Calculated properties

Q: What does DFT-PBEsol give for Eu-doped polar orthorhombic HfO2 (Pca2₁) with Eu on 18.8% of cation sites and charge-compensating vacancies on 4.69% of O sites (fully relaxed (zero stress), one Hf26Eu6O61 SQS realization, single ferroelectric domain, Voigt axes 1 ∥ long lattice vector and 3 ∥ P counted from fluorite) (remark: not checked against measurements; the polar phase is strongly distorted; a more distorted form of the stress-free polar phase is lower)?
A: The piezoelectric coefficient e31 is 0.25 C m⁻², the piezoelectric coefficient e32 is -0.44 C m⁻², the piezoelectric coefficient e15 is 0.26 C m⁻² and the piezoelectric coefficient e24 is 0.60 C m⁻².

Q: What does DFT-PBEsol give for Ho-doped polar orthorhombic Hf0.5Zr0.5O2 (Pca2₁) with Ho on 12.5% of cation sites and charge-compensating vacancies on 3.12% of O sites (fully relaxed (zero stress), one Hf14Zr14Ho4O62 SQS realization, single ferroelectric domain, Voigt axes 1 ∥ long lattice vector and 3 ∥ P counted from fluorite) (remark: not checked against measurements)?
A: The piezoelectric coefficient e31 is 0.18 C m⁻², the piezoelectric coefficient e32 is -1.02 C m⁻², the piezoelectric coefficient e15 is 0.24 C m⁻² and the piezoelectric coefficient e24 is 0.78 C m⁻².